Computed values

## monoclinic Cs2GeTe3 [C2/m]
HSE results
computed least direct gap: 1.53 eV
computed band gap with spin-orbit coupling: 1.33 eV

## cubic GaRhZr6 [F4_132]
OFR2 results
density: 7.42 g/cm³
states at Fermi level: 1.04 per eV per atom

## K10H(CH3)(CN2)4 [P-1]
r²SCAN+rVV10 results
density: 2.07 g/cm³
energy above competing phases: 25 meV/atom
cohesive energy: 4.05 eV/atom

## Na2MgB4 [R-3m]
r²SCAN results
formation energy: 0.0 eV per atom